Formula & Symmetry & Functional & Result \\
\hline
cotunnite-type SnCl2 & No. 62 & r²SCAN+rVV10 & frequency of the highest phonon mode 260 cm^-1; highest long-wavelength LO phonon frequency ωLO 260 cm^-1; average phonon frequency ⟨ω⟩ 121 cm^-1; Debye temperature from the mean phonon frequency 232 K; largest phonon DOS gap 0 cm^-1; ZPE 22.5 meV atom⁻¹ \\
Pt4Zr3Sb4 & No. 121 & DFT-r2SCAN & frequency of the highest phonon mode 232 cm^-1; average phonon frequency ⟨ω⟩ 145 cm^-1; Debye temperature from the mean phonon frequency 277 K; largest phonon DOS gap 13 cm^-1; ZPE 26.9 meV atom⁻¹; specific heat cv at 298 K 0.170 kJ/(kg K) \\
MgCa5S6 & No. 12 & DFT-r2SCAN & frequency of the highest phonon mode 362 cm^-1; highest long-wavelength LO phonon frequency ωLO 362 cm^-1; average phonon frequency ⟨ω⟩ 203 cm^-1; Debye temperature from the mean phonon frequency 388 K; largest phonon DOS gap 0 cm^-1; ZPE 37.7 meV atom⁻¹ \\
TiWO4 & P2/m & r²SCAN+U & frequency of the highest phonon mode 804 cm^-1; highest long-wavelength LO phonon frequency ωLO 804 cm^-1; average phonon frequency ⟨ω⟩ 368 cm^-1; Debye temperature from the mean phonon frequency 707 K; largest phonon DOS gap 0 cm^-1; ZPE 68.5 meV atom⁻¹ \\